First-principles data

AgCuAuI₂Br₂ (P-4), (2,2) superlattice / vdW-DF3-opt2 / theoretical band-gap energy 0.0 eV
Mn₂FeIr₂CoGa₂ (P-4m2) / r2SCAN / magnetic moment per atom 1.4 μB per atom
BaCuSi₂ (Cmcm) / r2SCAN / E_f -0.3 eV per atom
SrSnN₂ (I-42d) / PBEsol / average electron effective mass 0.22 mₑ
BSe, sheet / mBEEF (remark: doubtful: it includes the strain energy of another functional's geometry) / E_f -0.2 eV per atom
C11b Cr₂Al / AM05 / E_f -0.1 eV per atom [measured: formation enthalpy = -32.7 kJ/mol (C11)]
SrLiCuO₂ (Imma), (1,1) superlattice / PBEsol / V/N 14 Å³ per atom
Cu₃Si (Pmmn) / SG4 (remark: doubtful: it includes the strain energy of another functional's geometry) / E_f -0.2 eV per atom [measured: Cu3Si (phase not stated): formation enthalpy = -13.6 kJ/mol]
LuScCu2Si2 (P-3m1), 1 + 1 superlattice / PBEsol / V/N 16 Å³ per atom
BaLi2Ga (R-3m) / PBEsol / theoretical band-gap energy 0.0 eV
Ga6N3P2As (Pm) / PBEsol / V/N 16 Å³ per atom
SiGeSe₂S₂ (P2₁), (2,2) superlattice / r²SCAN+D3(BJ) / V/N 25 Å³ per atom